## O vacancy near an interface of the HfO2/SiO2/Si(001) stack, 2.6 Å into the amorphous SiO2 from interface 1, the upper (001) face of Si against SiO2, total charge 0, reaction: among the atoms of Si-Si + HF, a step that breaks F-H and forms Hf-O, O-Hf, Si-H and Si-F
r²SCAN results
remark: one path at one site in one model; not checked against measurements
energy of the final state relative to the neutral site alone and HF in the gas: -3.52 eV

## near-interface O vacancy in GeO2/Ge(001), 0.6 Å into the amorphous GeO2 from interface 1, total charge 0, reaction: Ge-Ge + HF → Ge-F + H-Ge
r²SCAN results
remark: one path at one site in one model; the bonds that change differ from those named; may include a change elsewhere in the stack; the products have a lower arrangement; not checked against measurements
energy of the final state relative to the neutral site alone and HF in the gas: -1.14 eV

## a regular Si-Si bond near the interface of SiO2 on Si0.75Ge0.25(001) strained to Si, 1.6 Å into the Si0.75Ge0.25 from interface 1, total charge 0, reaction: Si-Si + HF → Si-F + H-Si
r²SCAN results
remark: one path at one site in one model; the products have a lower arrangement; not checked against measurements
energy of the final state relative to the neutral site alone and HF in the gas: -0.01 eV

## a regular Zn-O bond near the interface of amorphous Al2O3 on amorphous InGaZn4O7, 0.2 Å into the amorphous Al2O3 from interface 1, total charge 0, reaction: among the atoms of Zn-O + HF, a step that breaks Zn-O, O-H, O-Al, Al-O, Al-O, Al-O, Al-O and F-H and forms Ga-O, O-Al, O-Al, O-Al, Al-O, Al-F, Al-O, Al-O, Al-O, Al-F, Al-O and O-H
HISS results
remark: one path at one site in one model; an end point may not be fully relaxed; may include a change elsewhere in the stack; the products have a lower arrangement; not checked against measurements
energy of the final state relative to the neutral site alone and HF in the gas: -0.33 eV